DFT results

We ran DFT-PBEsol on Pb2SnS2Te [#164] and found that its K0 is 53 GPa.
We ran AK13 on Cs2Ca2SbBi [#99] and found that its mean clamped-ion dielectric constant is 5.206 and its mean long-wavelength refractive index is 2.282.
We ran r2SCAN+D3(BJ)-ATM on Fr2LaInI6 (francium lanthanum indium iodide) [#225] and found that its calculated band gap Eg is 2.50 eV.
We ran SOGGA on the Mn-Pd-In compound MnPd2In [#225] and found that its wavenumber of the lowest-lying optical phonon at the Brillouin zone centre (negative if imaginary) is 124.5 1/cm.
We ran LDA (VWN) on cubic magnesium silicide (+1% [111] uniaxial strain) (remark: doubtful: the gap is so narrow that the bands may be crossed or inverted) and found that its calculated band gap Eg is 0.13 eV. As measured, unstrained Mg2Si (antifluorite, Fm-3m) has a band gap of 0.77 eV (0 K).
When the Ta-Nb-Pt compound Ta3Nb3Pt2 [#25] is calculated with DFT-PBEsol (remark: without LO-TO splitting), the ω_max(Γ) is 267 1/cm.
We ran DFT-PBEsol on YSc5WO12 (yttrium scandium tungsten oxide) [#1] (remark: doubtful) and found that its electron band mass is 3.74 m₀.
When GaAl2PAs2 [#119] is calculated with DFT-PBEsol, the wavenumber of the lowest-lying optical phonon at the Brillouin zone centre (negative if imaginary) is 79.53 1/cm, the mean clamped-ion dielectric constant is 10.19 and the mean long-wavelength refractive index is 3.192.